{"compound": "V2N", "space_group": "P-31m, No. 162", "system": "solute Zn atoms, chemical-potential range limited by precipitation of the pure elements or by vacancies forming spontaneously, without other compounds as competing phases", "method": "PBEsol on r2SCAN geometries", "remark": "the same calculation in r2SCAN missed its lab check; this route is in doubt", "equilibrium activation energy Q for diffusion via V vacancies in the V-rich limit, measured from its lowest-energy site [eV]": 5.57, "equilibrium activation energy Q for diffusion via V vacancies in the N-rich limit, measured from its lowest-energy site [eV]": 3.89}